Calculated properties

Crystal  Symmetry  System  Functional  Remark  Result
cubic zirconium rhodium bismuth antimonide Zr$_{4}$Rh$_{4}$Bi$_{3}$Sb  P$\bar{4}$3m, no. 215  -  B1WC  doubtful: it includes the strain energy of another functional's geometry  energy of mixing from ZrRhSb and ZrRhBi in the F-43m structure 1.444 meV/atom
tetragonal ordered Mg$_{0.5}$Zn$_{0.5}$O  P4/mmm, no. 123  +1% [110] uniaxial strain, lateral dimensions fixed  DFT (LDA)  -  energy relative to the unstrained cell 0.718 meV/atom; uniaxial stress, positive in tension 2.885 GPa